{"formula": "Cl on As's site in free-standing monolayer arsenene (buckled honeycomb)", "xc": "r2SCAN+rVV10+SOC", "remark": "the same atoms are lower as another defect; such values missed their lab check", "(0/−1) thermodynamic transition level above the valence band edge [eV]": 1.48, "(0/−1) thermodynamic transition level below the conduction band edge [eV]": 0.31, "Fermi-level position of the 0/-1 charge-state transition, with the vacuum level as zero [eV]": -4.06}
{"formula": "trigonal YOF", "case": "P replacing F (P_F)", "xc": "DFT-HSE06", "remark": "an unsure finite-size correction; the host's gap may be too narrow", "(+6/+4) thermodynamic transition level above the valence band edge [eV]": 2.40, "(+6/+4) thermodynamic transition level below the conduction band edge [eV]": 4.23}
{"formula": "AlN (aluminum nitride)", "case": "vacancy on the N sublattice (V_N), net spin 0 μB at charge +3 and 1 μB at charge +2", "xc": "DD-r2SCAN", "(+3/+2) thermodynamic transition level above the valence band edge [eV]": 1.29, "(+3/+2) thermodynamic transition level below the conduction band edge [eV]": 5.36}
{"formula": "an adatom of O on free-standing monolayer WSe2 (2H) under 2% biaxial compression", "xc": "r2SCAN+rVV10+SOC", "remark": "the same atoms are lower as another defect; such values missed their lab check", "(0/−1) thermodynamic transition level above the valence band edge [eV]": 1.80, "(0/−1) thermodynamic transition level below the conduction band edge [eV]": -0.37, "Fermi-level position of the 0/-1 charge-state transition, with the vacuum level as zero [eV]": -3.23}
{"formula": "sinoite (Si2N2O)", "case": "O-on-N antisite defect complexed with a vacancy on the N sublattice (O_N–V_N), in its lowest form at each charge", "xc": "DFT-HSE06", "remark": "its two charges lie on unlike sites or axes; not checked against measurements", "(−1/−2) thermodynamic transition level above the valence band edge [eV]": 5.49, "pressure coefficient of the (-1/-2) charge transition level with respect to the valence band edge [meV/GPa]": 18, "d[EC − ε(-1/-2)]/dP [meV/GPa]": 40}
{"formula": "CuAu-I ordered In0.5Ga0.5As", "sg": "#115", "case": "vacancy on the In sublattice (V_In), an ordered alloy, in its lowest form at each charge", "xc": "DFT-HSE06", "remark": "not checked against measurements", "(−1/−2) thermodynamic transition level above the valence band edge [eV]": 0.46, "pressure coefficient of the (-1/-2) charge transition level with respect to the valence band edge [meV/GPa]": 3, "d[EC − ε(-1/-2)]/dP [meV/GPa]": 101}
{"formula": "4H-SiC", "sg": "#186", "case": "O interstitial (O_i), net spin 1 μB at charge +1 and 0 μB at charge 0, in a metastable form at charge 0", "xc": "DD-r2SCAN", "(+1/0) thermodynamic transition level above the valence band edge [eV]": 0.79, "(+1/0) thermodynamic transition level below the conduction band edge [eV]": 2.71}
{"formula": "ferroelectric LiNbO3", "sg": "R3c", "case": "Ni on Li's site", "xc": "r2SCAN with HSE06 band edges", "remark": "less sure for a partly filled d or f shell; the host's gap is unsure; this method missed its lab check", "(+3/+1) thermodynamic transition level above the valence band edge [eV]": 1.79, "(+3/+1) thermodynamic transition level below the conduction band edge [eV]": 3.24, "(+1/−1) thermodynamic transition level above the valence band edge [eV]": 4.54, "(+1/−1) thermodynamic transition level below the conduction band edge [eV]": 0.49}
{"formula": "CH3 on S's site in free-standing monolayer 2H-MoS2", "xc": "r2SCAN+rVV10", "remark": "the same atoms are lower as another defect; such values missed their lab check", "(+1/0) thermodynamic transition level above the valence band edge [eV]": 0.92, "(+1/0) thermodynamic transition level below the conduction band edge [eV]": 0.85, "Fermi-level position of the +1/0 charge-state transition, with the vacuum level as zero [eV]": -5.24, "(0/−1) thermodynamic transition level above the valence band edge [eV]": 1.86, "(0/−1) thermodynamic transition level below the conduction band edge [eV]": -0.09, "Fermi-level position of the 0/-1 charge-state transition, with the vacuum level as zero [eV]": -4.30}
{"formula": "I on P's site in free-standing monolayer phosphorene", "xc": "dielectric-dependent range-separated hybrid r2SCAN", "remark": "such values missed their lab check", "(0/−1) thermodynamic transition level above the valence band edge [eV]": 1.83, "(0/−1) thermodynamic transition level below the conduction band edge [eV]": 0.32, "Fermi-level position of the 0/-1 charge-state transition, with the vacuum level as zero [eV]": -3.93}
{"formula": "GaP (gallium phosphide)", "case": "O replacing P complexed with Zn replacing Ga (O_P–Zn_Ga), net spin 0 μB at charge 0 and 1 μB at charge -1", "xc": "DD-r2SCAN", "remark": "one charge is never the lowest (negative U)", "(0/−1) thermodynamic transition level above the valence band edge [eV]": 1.97, "(0/−1) thermodynamic transition level below the conduction band edge [eV]": 0.38}
{"formula": "α-Al2O3", "sg": "R-3c", "case": "interstitial Rh, net spin 1 μB at charge +2 and 2 μB at charge +1", "xc": "DD-r2SCAN", "(+2/+1) thermodynamic transition level above the valence band edge [eV]": 4.80, "(+2/+1) thermodynamic transition level below the conduction band edge [eV]": 5.35}